Formula & Space group & Theory & Hill-averaged shear modulus G$_{H}$ [GPa] & Modulus of elasticity (Hill average) [GPa] & Elastic stiffness c11 [GPa] & Elastic stiffness c12 [GPa] & Elastic stiffness c13 [GPa] & Elastic stiffness c33 [GPa] \\
\hline
CaScPt$_{2}$Al & I-4m2 & PET-MAD-S 1.6 (machine-learned potential) & 29.54 & 80.11 & 113.2 & 75.38 & 77.74 & 156.7 \\
Ti2ZnSn & I4/mmm & MACE-MPA-0 (machine-learned potential) & 58.95 & 150.8 & 159.6 & 80.50 & 94.22 & 171.4 \\